{"compound": "triclinic C₄H₁₀TeS₂Br₄", "space_group": "P1, triclinic", "method": "r²SCAN+rVV10", "electrons per atom (filled shells, C 2p)": 3.4, "electrons per atom (filled shells, H 1s)": 0.6, "band centre from the valence band top (filled shells, H 1s) [eV]": -5.41, "electrons per atom (filled shells, Te 5s)": 2.0, "band centre from the valence band top (filled shells, Te 5s) [eV]": -10.96, "electrons per atom (filled shells, Te 5p)": 2.9}